First-principles data

Within MACE-MPA-0 (machine-learned potential), LiScNb2O6 (space group P4/mmm) is found to have a frequency of the lowest Γ-point optical mode (negative values denote imaginary frequencies) of -289.5 1/cm. Within DFT (PBE), a freestanding sheet of Al2BN3 (-2% biaxial strain in its plane) is found to have a frequency of the lowest Γ-point optical mode (negative values denote imaginary frequencies) of 108.4 1/cm.